Pd2Si (P-62m), C migration by the interstitial mechanism, at the highest saddle for diffusion along [001], C next to 1 Si and 4 Pd, host Si displaced off the lattice sites | r2SCAN | C vibrational energy ħω (lowest of three modes, frozen host lattice): 47 meV | second-lowest of the three local vibrational mode energies of C (host atoms fixed): 64 meV | highest vibrational mode energy ħω of C (host atoms fixed): 101 meV